Calculated properties

Within r2SCAN+U and HSE06, SrCo₂F₆ (P-31m, #162) is found to have a highest longitudinal-optic (LO) polar mode frequency of 486 cm⁻¹.
Hole carriers in ordered Zr₀.₇₅Ti₀.₂₅O₂ (I-42m, #121) was studied in r2SCAN with spin–orbit coupling, where its thermopower at 900 K for a doping level of 1e+18 cm⁻³ equals 852 uV/K, its thermopower at 900 K for a doping level of 1e+19 cm⁻³ equals 654 uV/K, its thermopower at 900 K for a doping level of 1e+20 cm⁻³ equals 456 uV/K and its thermopower at 900 K for a doping level of 1e+21 cm⁻³ equals 259 uV/K.